Computed values

Within harmonic transition-state theory on r2SCAN+rVV10//rev-vdW-DF2, the cleavage of one H atom from adsorbed CH3NCH2 to form CH3NCH* and H* on the Sc/Si termination of ScSi(010) (axes chosen so that c < a < b) (remark: the same calculation in rev-vdW-DF2 missed its lab check on barriers) is found to have a log10(k1/s⁻¹), forward step, T = 200 °C of 6.0, a log10(k1/s⁻¹), forward step, T = 300 °C of 7.3, a log10(k1/s⁻¹), forward step, T = 400 °C of 8.2, a log10 kb (s⁻¹ per site, unit coverages) at 300 °C of 6.7 and a common logarithm of the reaction probability per molecule striking the surface from the gas at 300 °C of 0.0.
Within r2SCAN+rVV10//rev-vdW-DF2, the reaction Ir(hfac)(CO)2(g) + 2 HCOOH(g) → Ir(s) + CF3CHO(g) + 7 CO(g) + 1/2 H2(g) + 3 HF(g) (hfac: hexafluoroacetylacetonate) (remark: this method missed its lab check, putting depositions too far uphill) is found to have an electronic energy of reaction of 6.64 eV, a reaction free energy at 200 °C with each gas at 1 bar of -0.36 eV, a reaction free energy at 300 °C with each gas at 1 bar of -1.67 eV and a reaction free energy at 400 °C with each gas at 1 bar of -2.97 eV.
Within r2SCAN on HSE06 geometries, the Si–O complex (Si(Zr)–O(i)) in m-ZrO2 (charge +1, spin 1/2, about C1 symmetry, nucleus: Zr with 8 O at 2.04 to 2.71 Å, 2.71 Å from the atom with the most spin) (remark: the isotropic part is numerically unsure by about 3 MHz; the isotropic part lacks core polarization; in a test radical the isotropic part was over 25% off the all-electron value) is found to have an isotropic ⁹¹Zr HFCC of 2.35 MHz.
Within rev-vdW-DF2, the reaction SiH3CH3* → SiH2CH3* + H* on Si-terminated NbSi2(10-12) precovered with 7.8 CH3 per nm² (1.53 nm² cell) (remark: this method missed its lab check on clean surfaces' barriers; the surface itself rearranges; the layer rearranges into a higher form than its reference, and a lower one may exist; an adsorbed state may be short-lived; the barrier may be far too high, as the path may not begin at the reactant's lowest pose; may include a further rebuilding of the surface) is found to have a reverse activation barrier from the separately adsorbed products of 0.62 eV.
An In atom (bonded to 6 O; 2.61 Å from the defect) at interstitial H (charge -1; as a hydroxyl; nearest metals Ga at 2.5 Å, In at 2.6 Å, Ga at 2.8 Å, In at 2.9 Å and Ga at 2.9 Å) in amorphous In-Ga oxide (In:Ga = 1:2) was studied in r²SCAN (remark: not checked against measurements; a learned potential made the glass; metals trap two of the electrons, and in HSE06 such forms are almost never as stable as charge +1; includes a lasting rearrangement of the glass; without the cell's charged background, about 0.2 eV higher per unit of positive charge; with the core hole its sign may differ), where its In 1s binding energy shift in the initial-state approximation, relative to the In mean in the pristine film equals -0.20 eV and its In 1s binding energy shift in the initial-state approximation, relative to the same atom without the defect equals -0.28 eV.
the gas-phase dissociative ionization e⁻ + CuCp(PH3) → Cu(PH3) + Cp⁺ + 2 e⁻ was studied in CCSD(T)//ωB97X-D3(BJ) (remark: not checked against measurements), where its thermochemical threshold Eth(0 K) equals 12.44 eV.
Within BEEF-vdW on rev-vdW-DF2 geometries, an ordered monolayer of the thiol C10H5F17S (R-SH → RS* + ½ H2, R = 1H,1H,2H,2H-perfluorodecyl) on bare Re(0001) (3.81 molecules per nm², 1 per cell) (remark: this kind of calculation missed its lab check; such changes were mostly too negative) is found to have a ΔWF upon coating of -0.26 eV.
An O atom (bonded to 1 In, 1 Ga and 1 Zn at 1.85 to 2.11 Å) in amorphous mixed oxide of indium, gallium and zinc in the atomic proportions 1:2:1 (defect-free, melt-quenched sample 6) was studied in r²SCAN (remark: such values missed their lab check; a learned potential made the glass), where its C_Q (e²qQ/h) of ¹⁷O equals 5.37 MHz and its asymmetry ηQ of the quadrupole coupling tensor equals 0.67.